DFT results

[r2SCAN+rVV10 with HSE06 band edges] Mo₃Ge(100)/MgF₂(110) contact (remark: this method failed a lab check: a barrier's change between two metals on one substrate): n-SBH = 2.32 eV, p-SBH = 7.31 eV
[r2SCAN+rVV10] Cmcm YBO3(100) on I-42d CuGaSe2(103): work of separation = 0.945 J m⁻², shortest interfacial contact distance = 1.87 Å, dipole potential step across the interface = -1.60 eV